crystal & space group & method & result \\
\hline
HfIrPtZn & I-4m2 & DFT (r2SCAN) & modulus of the zinc nuclear quadrupole coupling e²Qq/h 2.09 MHz; highest ν_NQR(Zn) 0.628 MHz \\
Sc2LaK3Te6 & C2/m & r²SCAN+rVV10 & modulus of the scandium nuclear quadrupole coupling e²Qq/h 0.607 MHz; highest ν_NQR(Sc) 0.122 MHz \\
Mo3ZrNa2O12 & C2/c & DFT (r2SCAN) & modulus of the zirconium nuclear quadrupole coupling e²Qq/h 15.1 MHz; highest ν_NQR(Zr) 4.49 MHz \\
Bi2Y4AsS & P2/m & r²SCAN+rVV10 & modulus of the sulfur nuclear quadrupole coupling e²Qq/h 2.35 MHz; highest ν_NQR(S) 1.29 MHz \\
ScGeTe3 & P21/m & r²SCAN+rVV10 & modulus of the germanium nuclear quadrupole coupling e²Qq/h 16.1 MHz; highest ν_NQR(Ge) 2.64 MHz \\
AlGaMgS4 & I-4 & DFT (r2SCAN) & modulus of the gallium nuclear quadrupole coupling e²Qq/h 0.197 MHz; highest ν_NQR(Ga) 0.098 MHz; electric field gradient Vzz at Al 0.166 ×10²¹ V/m²; EFG asymmetry (Al) 0.00; modulus of the aluminum nuclear quadrupole coupling e²Qq/h 0.587 MHz; highest ν_NQR(Al) 0.176 MHz \\
Cr2MnRb2Se6 & C2/m & r²SCAN+rVV10 & modulus of the manganese nuclear quadrupole coupling e²Qq/h 6.71 MHz; highest ν_NQR(Mn) 2.00 MHz; electric field gradient Vzz at Cr 0.89 ×10²¹ V/m²; EFG asymmetry (Cr) 0.04; modulus of the chromium nuclear quadrupole coupling e²Qq/h 3.22 MHz; highest ν_NQR(Cr) 1.61 MHz \\
Rh3NaRb2F12 & R-3m & DFT (r2SCAN) & modulus of the sodium nuclear quadrupole coupling e²Qq/h 1.83 MHz; highest ν_NQR(Na) 0.914 MHz; electric field gradient Vzz at Rh -11.9 ×10²¹ V/m²; EFG asymmetry (Rh) 0.05 \\
HgCu2NaCl6 & C2/c & r²SCAN+U+rVV10 & modulus of the copper nuclear quadrupole coupling e²Qq/h 51.4 MHz; highest ν_NQR(Cu) 28.9 MHz \\
CuZr4P & P4/mcc & DFT (r2SCAN) & modulus of the copper nuclear quadrupole coupling e²Qq/h 16.3 MHz; highest ν_NQR(Cu) 8.14 MHz; electric field gradient Vzz at P 7.88 ×10²¹ V/m²; EFG asymmetry (P) 0.00 \\
RuCaSrO4 & I4mm & DFT (r2SCAN) & modulus of the calcium nuclear quadrupole coupling e²Qq/h 2.59 MHz; highest ν_NQR(Ca) 0.554 MHz; electric field gradient Vzz at Ru -1.99 ×10²¹ V/m²; EFG asymmetry (Ru) 0.00; modulus of the ruthenium nuclear quadrupole coupling e²Qq/h 22.1 MHz; highest ν_NQR(Ru) 6.63 MHz \\
NiFeHfSc & P4mm & DFT (r2SCAN) & modulus of the nickel nuclear quadrupole coupling e²Qq/h 1.88 MHz; highest ν_NQR(Ni) 1.02 MHz \\
PtSr2LiN2 & Pmmm & DFT (r2SCAN) & modulus of the strontium nuclear quadrupole coupling e²Qq/h 63.9 MHz; highest ν_NQR(Sr) 10.6 MHz \\
BaGaBi & P63mc & r²SCAN+rVV10 & modulus of the gallium nuclear quadrupole coupling e²Qq/h 9.59 MHz; highest ν_NQR(Ga) 4.80 MHz; electric field gradient Vzz at Bi -18.1 ×10²¹ V/m²; EFG asymmetry (Bi) 0.00; modulus of the bismuth nuclear quadrupole coupling e²Qq/h 184 MHz; highest ν_NQR(Bi) 30.7 MHz \\
Mn2MgS4 & I4_1/amd & DFT (r2SCAN) & modulus of the manganese nuclear quadrupole coupling e²Qq/h 9.53 MHz; highest ν_NQR(Mn) 2.80 MHz; electric field gradient Vzz at S -2.57 ×10²¹ V/m²; EFG asymmetry (S) 0.80; modulus of the sulfur nuclear quadrupole coupling e²Qq/h 4.32 MHz; highest ν_NQR(S) 2.38 MHz \\
GaRh3Y2 & R-3m & DFT (r2SCAN) & modulus of the gallium nuclear quadrupole coupling e²Qq/h 34.5 MHz; highest ν_NQR(Ga) 17.2 MHz \\
Ga2LiSbO6 & C2/c & DFT (r2SCAN) & modulus of the gallium nuclear quadrupole coupling e²Qq/h 27.7 MHz; highest ν_NQR(Ga) 15.4 MHz; electric field gradient Vzz at Sb -11.1 ×10²¹ V/m²; EFG asymmetry (Sb) 0.39; modulus of the antimony nuclear quadrupole coupling e²Qq/h 145 MHz; highest ν_NQR(Sb) 42.4 MHz \\
(C3H6O)(Br2) & C2/c & r²SCAN+rVV10 & modulus of the bromine nuclear quadrupole coupling e²Qq/h 738 MHz; highest ν_NQR(Br) 369 MHz \\
NiScGaO4 & Imma & r²SCAN+U & modulus of the scandium nuclear quadrupole coupling e²Qq/h 5.65 MHz; highest ν_NQR(Sc) 1.11 MHz; electric field gradient Vzz at Ga -1.71 ×10²¹ V/m²; EFG asymmetry (Ga) 0.04; modulus of the gallium nuclear quadrupole coupling e²Qq/h 7.06 MHz; highest ν_NQR(Ga) 3.53 MHz \\
Au8Mg2Ca & C2/m & DFT (r2SCAN) & modulus of the magnesium nuclear quadrupole coupling e²Qq/h 2.46 MHz; highest ν_NQR(Mg) 0.684 MHz \\
PuMg2Ca2N4 & C2/m & DFT (r2SCAN) & modulus of the magnesium nuclear quadrupole coupling e²Qq/h 10.7 MHz; highest ν_NQR(Mg) 3.08 MHz \\
ordered Cs0.5Li0.5CdCl3 & C2/c & r²SCAN+rVV10 & modulus of the lithium nuclear quadrupole coupling e²Qq/h 0.033 MHz; highest ν_NQR(Li) 0.017 MHz; electric field gradient Vzz at Cd 9.35 ×10²¹ V/m²; EFG asymmetry (Cd) 0.36 \\
Pt2NiMg & Cmmm & DFT (r2SCAN) & modulus of the nickel nuclear quadrupole coupling e²Qq/h 9.35 MHz; highest ν_NQR(Ni) 4.77 MHz \\
Hf2ScGe2 & P4/mbm & DFT (r2SCAN) & modulus of the hafnium nuclear quadrupole coupling e²Qq/h 615 MHz; highest ν_NQR(Hf) 130 MHz; electric field gradient Vzz at Ge 6.84 ×10²¹ V/m²; EFG asymmetry (Ge) 0.09; modulus of the germanium nuclear quadrupole coupling e²Qq/h 32.4 MHz; highest ν_NQR(Ge) 5.40 MHz \\